Formula  Space group  Case  Theory  Remark  Result
extra O atom at an interstitial site near the amorphous HfO2/amorphous InGa3Zn2O8 interface  -  depth 0.3 Å in amorphous InGa3Zn2O8 measured from interface 1, bonds to 1 O and 2 Zn in the +1 charge state and to 2 Hf and 2 Zn in the -2 state  HSE06  one site in one model; this method missed its lab check  isotropic 17O hyperfine splitting constant of the atom bearing the most spin density, in the +1 charge state -49.9 MHz
zinc-blende GaAs  F-43m  Au-on-Ga substitution (Au_Ga), N↑ − N↓ equivalent to 3 μB at q = +1 and 2 μB at q = 0  HSE06  the spin is unsure; one charge would lose its carrier to a band; such energies were too low in their lab check  vertical transition energy for radiative electron capture, initial charge state +1 1.25 eV; vertical photoionisation energy for hole release from charge state +1 0.10 eV
amorphous Al2O3 with 7.2 OH per nm²  -  C atom (in a molecule with no bond to the surface; bonded to H, 2 C and Ru; C-C 1.43 to 1.51 Å, C-Ru 2.24 Å; one of 2 alike) of intact adsorbed tricarbonyl(1,3-cyclohexadiene)ruthenium, coverage 0.90 per nm²  r2SCAN ΔSCF on r2SCAN+rVV10 geometries  not checked against measurements; one small patch, and a learned potential made the glass; the surface is metastable, as it has a lower form  core-level C 1s binding-energy shift (relative to C bonded to H, 2 C and Ru in gaseous Ru(chd)(CO)3, C-C 1.43 to 1.51 Å, C-Ru 2.22 Å) -0.25 eV; initial-state part of the C 1s shift (relative to C bonded to H, 2 C and Ru in gaseous Ru(chd)(CO)3, C-C 1.43 to 1.51 Å, C-Ru 2.22 Å) 0.48 eV; final-state (screening) part of the C 1s shift (relative to C bonded to H, 2 C and Ru in gaseous Ru(chd)(CO)3, C-C 1.43 to 1.51 Å, C-Ru 2.22 Å) -0.73 eV
reaction Hf(NH3)CpCl3* → Hf(NH3)CpCl2* + Cl* on Hf/N-terminated HfN(100)  -  -  harmonic transition-state theory on rev-vdW-DF2  this method missed its lab check on barriers  log10 of the reverse reaction rate per site in s⁻¹ at unit coverages and 300 °C 12.4
wurtzite GaN  P63mc  Al on Ga's site next to a vacancy of Ga, net spin 1 μB at charge -2 and 0 μB at charge -3  HISS  this method missed its lab check  (-2/-3) defect level above the top of the valence band 2.64 eV; (-2/-3) defect level below the bottom of the conduction band 1.42 eV
CoH(PF3)4 on Si-terminated CoSi2(111) with 4.7 I atoms per nm² preadsorbed  -  slab area 1.49 × 10⁻¹⁴ cm² per cell  rev-vdW-DF2  -  q_Bader(ads) -0.10 e; work function change upon adsorption, ΔΦ 0.08 eV; harmonic ν_max of the adsorbate 1952 cm-1
[Ge(C2H4NO2)2(OH)3]⁻ dissolved in water  -  octahedral, singlet, ligand bound by 2 amine N and 1 carboxyl O; ligand, in any protonation state: glycinate  ωB97M-V/SMD//B3LYP-D4 with no outer waters  -  HOMO level -9.853 eV; E_LUMO (possibly a diffuse state) 0.779 eV; Gibbs energy of solvation in a continuum solvent -332.6 kJ/mol; electric dipole moment with respect to the center of mass 14.91 D
interstitial-type N defect near the boundary of a SiO2 layer on Si3N4  -  host a-SiO2, depth from interface 1: 1.2 Å, bonded neighbors: 1 N at q = +3, 3 Si at q = -3, Fermi level: VBM of a-Si3N4, reservoir: N2 molecules  HISS  one site in one model; the defect moves or rebonds away from this site; not checked against measurements  formation energy for a defect charge of 0 2.74 eV
a-InGaZnO (In:Ga:Zn = 2:1:3)  -  Zn atom (bonded to 4 O; to 5 O without the defect; 2.53 Å from the defect) at an O vacancy (charge +2; the missing O was bonded to 2 Ga and 2 Zn; nearest metals Ga at 1.9 Å, Zn at 2.4 Å, Ga at 2.4 Å, Zn at 2.5 Å and Zn at 3.6 Å)  LAK on r2SCAN geometries  such values missed their lab check; a learned potential made the glass; includes a lasting rearrangement of the glass  ⁶⁷Zn quadrupolar coupling constant C_Q 25.4 MHz
a vacancy of S in free-standing monolayer PdS2 (pentagonal)  -  -  HSE06  a charge is only barely stable; such values missed their lab check  (0/-1) defect level above the top of the valence band 2.04 eV; (0/-1) defect level below the bottom of the conduction band 0.15 eV; absolute (0/-1) transition level (vacuum level = 0) -4.16 eV
TiSi  Pnma  disorder due to antisite defects, S = 0.50 on a scale from 0 (random) to 1 (ordered), ferromagnetic start, no lattice vibrations, directional average  LDA + Kubo-Greenwood on PBEsol geometries  not checked against measurements; the lattice partly rebuilt itself on relaxing; a cell changed shape, which a film might not allow; relaxed without spin  spin-resolved residual resistivity for spin aligned with the starting magnetization 370 μΩ cm; ρ0↓ (↓ = spin antiparallel to the starting moments) 370 μΩ cm
HfZrO4  Pc  F on O's site next to Ga on Hf's site, polar orthorhombic phase, Hf and Zr in alternate (001) planes, charge +1, spin 1/2, on the O site with 2 Hf and 1 Zr at a mean 2.11 Å, about C1 symmetry, nucleus: O with 1 Hf at 2.05 Å and 2 Zr at 2.05 to 2.17 Å, 2.76 Å from the atom with the most spin  r2SCAN on HSE06 geometries  a lower, rearranged state exists; in a test radical the isotropic part was over 25% off the all-electron value  isotropic hyperfine parameter a for ¹⁷O -8.99 MHz; axial component of the ¹⁷O hyperfine tensor, (A∥ − A_iso)/2 -7.04 MHz